Simulation summary

α-Al<sub>2</sub>O<sub>3</sub>(0001) hydroxylated to 15.3 bridging OH/nm², reaction O-H* + AlH3(NMe3) → O-AlH2(NMe3)* + H2 (first ligand exchange), calculated in a cell of 1.37 square nanometers / r2SCAN+rVV10 / highest occupied level of the slab relative to the vacuum level before the reaction -5.57 eV / lowest unoccupied orbital energy of the unreacted slab on the vacuum scale -0.60 eV / highest occupied level of the slab relative to the vacuum level after the reaction and removal of any gaseous product -5.18 eV / vacuum-aligned lowest empty level of the slab after reaction and purge of any gaseous product -0.36 eV
α-quartz SiO<sub>2</sub>(10-10) with a vicinal silanol density of 7.6 nm⁻², etch step (*O)3SiF + HF(g) + NH3(g) → (*O)2SiF2 + *OH + NH3(g) (HF breaking the Si-O back bond, with NH3 as the proton's relay), computational cell spanning 1.31 nm² in the surface plane / r2SCAN+rVV10 (remark: the reference surface relaxed to a lower form) / highest occupied level of the slab relative to the vacuum level before reaction -8.17 eV / slab conduction band minimum (CBM) including surface states, relative to vacuum, before reaction -1.95 eV / highest occupied energy level of the slab relative to vacuum after the reaction step and removal of any gaseous product -8.30 eV / lowest unoccupied eigenvalue of the reacted slab, referenced to the vacuum level, with no gas-phase products present -2.17 eV
Si0.5Ge0.5(100)-(2×1), with one H on each dimer atom, etch step (*Ge)2(*SiH)Ge(OH) + H2O(g) + H2O(g) → (*Ge)(*SiH)Ge(OH)2 + *GeH + H2O(g) (H2O breaking the Ge-Ge back bond, with a second H2O as the proton's relay), 1.22 nm² cell / r2SCAN+rVV10 (remark: its k-points omit Γ, so the gap may be too wide; one random arrangement of the alloy) / highest occupied level of the slab relative to the vacuum level before reaction -5.19 eV / slab conduction band minimum (CBM) including surface states, relative to vacuum, before reaction -3.55 eV / highest occupied energy level of the slab relative to vacuum after the reaction step and removal of any gaseous product -5.05 eV
β-Si3N4(0001) with 6.0 NH2 and 6.0 NH per nm², reaction Si-N-H* + Ti(NMe2)4 → Si-N-Ti(NMe2)3* + HNMe2 (next cycle's ligand exchange; following N-H* + SiCl4 → N-SiCl3* + HCl and then N-SiCl3* + NH3 → N-SiCl2(NH2)* + HCl and then N-SiCl2(NH2)* + NH3 → N-SiCl(NH2)2* + HCl and then N-SiCl(NH2)2* + NH3 → N-Si(NH2)3* + HCl; the grafted Si is bonded to one NH of the surface), 1.50 nm² cell / r2SCAN+rVV10 / highest occupied level of the slab relative to the vacuum level after the reaction and removal of any gaseous product -4.41 eV / vacuum-aligned lowest empty level of the slab after reaction and purge of any gaseous product -1.25 eV / Δμ<sub>z</sub> per cell (z outward, surface after the step minus surface before, any gaseous product removed) -0.08 e Å